Simulation summary

PBEsol (partly with r²SCAN force constants) + T-matrix and Boltzmann transport gives a Ta_{C} center in 3C-SiC (charge +3, Ta relaxed off the site, like an interstitial beside a vacancy, no free-carrier scattering, 1e20 defects/cm³) (remark: the same calculation in r2SCAN missed its lab check on dopants that give free carriers; the defect's scattering is probably a little low; may not be converged in the phonon mesh) a lattice thermal conductivity at 300 K with defect scattering from force-constant changes only of 169 W m⁻¹ K⁻¹.